H-covered Ge(001)-2×1, reaction Si3H8(g) + H* → SiH3* + Si2H6(g) (exchange with a surface group; the two bonds swap partners) at a surface Sn atom next to Ge, 2.56 nm² cell by r²SCAN+rVV10 → d(Si–Sn) at the TS (bond formed) 3.37 angstrom, d(Si–H) at the TS (bond formed) 1.73 angstrom, d(Si–Si) at the TS (bond cleaved) 2.82 angstrom, TS bond length of the Sn–H bond that is cleaved 2.58 angstrom, lower bound on the imaginary frequency of the transition state 438 cm⁻¹